First-principles data

GGA-PBEsol run on Co2Pd6Ni (space group Fmmm), biaxially strained by -1.5% in the (001) plane finished: density of states N(E) averaged over approximately EF ± 0.2 eV = 1.032 states/eV per atom, electron spin polarization in an energy window around EF = -65.98 %, maximum atom-resolved spin moment = 2.014 Bohr magnetons, energy relative to the unstrained structure = 5.103 meV atom⁻¹, mean biaxial stress (tension positive) = -4.230 GPa
rMS-RPBEl run on CeSi (space group Pnma), uniaxial [010] strain of +1.6% finished: density of states N(E) averaged over approximately EF ± 0.2 eV = 2.294 states/eV per atom, electron spin polarization in an energy window around EF = 56.37 %, maximum atom-resolved spin moment = 0.737 Bohr magnetons
GAM run on HgGaSe2 (space group I4/mcm), at 8 GPa finished: density of states N(E) averaged over approximately EF ± 0.2 eV = 0.427 states/eV per atom
LAK run on La2PdZnAs2O2 (space group P-4m2) finished: density of states N(E) averaged over approximately EF ± 0.2 eV = 0.438 states/eV per atom
r2SCAN meta-GGA run on KU2Te6 (space group Immm) finished: density of states N(E) averaged over approximately EF ± 0.2 eV = 0.403 states/eV per atom, electron spin polarization in an energy window around EF = 75.35 %, maximum atom-resolved spin moment = 2.327 Bohr magnetons
WC run on BaZn2Bi2 (space group I4/mmm), uniaxial [110] strain of +0.5% finished: density of states N(E) averaged over approximately EF ± 0.2 eV = 0.270 states/eV per atom
MS-B86bl run on Mn2CoGa (space group P4/mmm) finished: density of states N(E) averaged over approximately EF ± 0.2 eV = 0.337 states/eV per atom, mean Fermi velocity ⟨vF⟩ = 3.431 10⁵ m/s, electron spin polarization in an energy window around EF = -15.59 %, maximum atom-resolved spin moment = 3.259 Bohr magnetons
DFT-LDA run on CeCu2Si2 (space group I4/mmm) finished: density of states N(E) averaged over approximately EF ± 0.2 eV = 1.223 states/eV per atom
GGA-PBEsol run on Pd2FeCo (space group Imm2) finished: density of states N(E) averaged over approximately EF ± 0.2 eV = 0.956 states/eV per atom, mean Fermi velocity ⟨vF⟩ = 2.571 10⁵ m/s, electron spin polarization in an energy window around EF = -70.40 %, maximum atom-resolved spin moment = 2.936 Bohr magnetons, E_MCA (positive: easy axis, negative: easy plane) = -0.128 meV atom⁻¹, MAE density (easy axis if positive) = -1.567 MJ/m³
GAM run on LiAgHgTaTe4 (space group P222) finished: density of states N(E) averaged over approximately EF ± 0.2 eV = 0.237 states/eV per atom
PBEsol+SOC run on CrCu2ZnN (space group P4/mmm) finished: density of states N(E) averaged over approximately EF ± 0.2 eV = 0.503 states/eV per atom, maximum atom-resolved spin moment = 1.410 Bohr magnetons, max. abs. orbital moment on a single atom = 0.011 Bohr magnetons
optB86b-vdW run on Sc2Ti6N (space group Fm-3m), uniaxial [001] strain of +1.5% finished: density of states N(E) averaged over approximately EF ± 0.2 eV = 1.294 states/eV per atom
GGA-PBEsol run on Ti2RuSi2 (space group P4/mbm), -1.6% uniaxial strain along [100] finished: density of states N(E) averaged over approximately EF ± 0.2 eV = 0.616 states/eV per atom, energy relative to the unstrained structure = 2.854 meV atom⁻¹, uniaxial stress (tension positive) = -3.973 GPa
GGA-PBEsol run on Nb2MoRu4Ag (space group P4/mmm), -3% biaxial strain parallel to (001), zero out-of-plane strain finished: density of states N(E) averaged over approximately EF ± 0.2 eV = 0.818 states/eV per atom, energy relative to the unstrained structure = 47.28 meV atom⁻¹, mean biaxial stress (tension positive) = -17.28 GPa
DFT-LDA run on MgZnSiAl2 (space group I4mm) finished: density of states N(E) averaged over approximately EF ± 0.2 eV = 0.311 states/eV per atom
GGA-PBEsol run on Nb3Al4 (space group I4/mmm) finished: density of states N(E) averaged over approximately EF ± 0.2 eV = 0.795 states/eV per atom